Simulation summary

## tetragonal rutile tin dioxide
DFT (r2SCAN) results
bulk modulus K: 208 GPa
experiment: bulk modulus 205 GPa

## Cr2InB2 (Cmmm)
hybrid DFT (HSE06) results
bulk modulus K: 209 GPa

## CsRbK2Zn2O4 (Amm2)
DFT (PBEsol) results
bulk modulus K: 29 GPa

## La2Cr2O3Te2 (I4/mmm)
PET-OMat-S (machine-learned potential) results
remark: not the ground state
bulk modulus K: 69 GPa

## SrCo3O4 (P4/mmm)
SevenNet-l3i5 (machine-learned potential) results
bulk modulus K: 94 GPa

## Y3Cd2Ag (P4/mmm)
DFT (PBEsol) results
bulk modulus K: 67 GPa

## Ta2SbAsO10 (P-4)
SevenNet-0 (machine-learned potential) results
bulk modulus K: 62 GPa

## Mo2Ru3Ni (P-6m2)
hybrid DFT (HSE06) results
bulk modulus K: 259 GPa